Q: What does DFT-PBE give for Mg3ZnS2Se2 (I4/mmm) (+0.75% uniaxial strain along [100])?
A: The c is 10.71 Å, the crystal density is 3.914 g/cm3, the mean nearest-neighbour distance is 2.654 Å, the d_min(Se–first shell) is 2.659 Å, the maximum distance from Se to its first-shell neighbors is 2.684 Å and the ⟨ε_⊥⟩ is -0.188 %.